InGaZnO$_4$ (amorphous), O atom (neighbours In at 2.11 Å (which has 5 O), In at 2.12 Å (5 O), In at 2.13 Å (5 O); 2.81 Å from the defect) at an O vacancy (charge 0; the missing O was bonded to 1 In, 1 Ga and 1 Zn; nearest metals Ga at 1.7 Å, Zn at 1.8 Å, In at 2.4 Å, Zn at 3.2 Å and In at 3.4 Å), spectrum broadened by 1 eV, photon energies calibrated using the experimental ZnO peak | r²SCAN with a full core hole (remark: such values missed their lab check; a learned potential made the glass) | O K-edge absorption onset at a cross section of 0.25 Mb 531.25 eV | center of mass of the O K-edge XAS spectrum between 528 and 548 eV 538.32 eV | O K-edge NEXAFS peak position (1st of 4) 532.7 eV | E$_{peak}$ (O K-edge XAS, 2nd of 4 peaks) 535.8 eV | energy of the 3rd of 4 peaks in the O K-edge XAS spectrum 539.5 eV | O K-edge NEXAFS peak position (4th of 4) 544.3 eV
non-crystalline In-Ga oxide of metal composition In:Ga = 1:5, O atom (bonded to 3 Ga at 1.84 to 2.00 Å), no defects, quench #1 | r²SCAN with semicore states (remark: such values missed their lab check; a learned potential made the glass) | oxygen-17 quadrupolar coupling C_Q 4.31 MHz
amorphous In-Ga-Zn-O (In:Ga:Zn = 3:1:2), H atom (neighbours Zn at 1.62 Å (which has 3 O), Zn at 1.84 Å (4 O); nearest O at 2.38 and 2.72 Å) at an O vacancy holding two H (charge 0; as two H on metals; the missing O was bonded to 2 In, 1 Ga and 1 Zn; nearest metals In at 2.1 Å, In at 2.1 Å, Ga at 2.3 Å, Zn at 2.8 Å and Ga at 3.3 Å) | HSE06 on r²SCAN geometries (remark: such values missed their lab check, which had only other elements; a learned potential made the glass; includes a lasting rearrangement of the glass) | electric quadrupole coupling constant C_Q of the ²H nucleus 0.055 MHz | η$_Q$ 0.39
one Sb atom on free-standing graphene with a trivacancy, where it lands | r²SCAN+rVV10 (remark: this method missed its lab check) | perpendicular distance from the mid-plane of the sheet 1.19 Å